{"formula": "the reaction SiCl3* → SiCl2* + Cl* on Rh(211)", "xc": "rev-vdW-DF2", "remark": "not checked against measurements", "energy change of the surface reaction, each species adsorbed on its own [eV]": -1.11}
{"formula": "methylated a-SiO₂ slab modeling SiOCH, bearing 2.8 Si-CH₃ groups and 1.4 OH groups per nm²", "case": "reaction O-H* + Ru(EtCp)2 → O-Ru(EtCp)* + EtCpH (Ru(EtCp)2 = bis(ethylcyclopentadienyl)ruthenium) at a full inhibitor layer of butyltrihydroxysilane (bound by Si(nBu)(OH)3 → SiC4H11O3* + H*; 2.8 per nm²), less one molecule per cell,, 1.45 nm² slab cell, gas phase at 10 Pa", "xc": "transition-state theory on optB88-vdW//r²SCAN+rVV10", "remark": "not checked against measurements; one patch of a glass that a learned potential made; the slab may have a lower form; with estimated vibrations", "log10 of the first-order rate constant for reaction of the adsorbed species, in s⁻¹, at 250 °C": -12.0}
{"formula": "amorphous form of GaF₃", "case": "reaction GaCl* + 2 F* → Ga vacancy + GaF2Cl(g) at a top Ga atom (originally bonded to 5 F), periodic surface cell, 1.39 nm² in area", "xc": "HSE06-D3(BJ)//r²SCAN+rVV10", "remark": "not checked against measurements; one site of one small amorphous model", "etch product desorption energy [eV]": 2.76}
{"formula": "the aqueous equilibrium [Ru(C2H5O7P2)(H2O)4] ⇌ [Ru(C2H5O7P2)(OH)(H2O)3]⁻ + H⁺", "case": "ligand, in any protonation state: 1-hydroxyethane-1,1-diphosphonate", "xc": "ωB97M-V/C-PCM//B3LYP-D4 with no outer waters and a literature proton hydration energy", "remark": "the same calculation in ωB97M-V/SMD missed its lab check", "−log₁₀ Ka (T = 25 °C)": 0.3}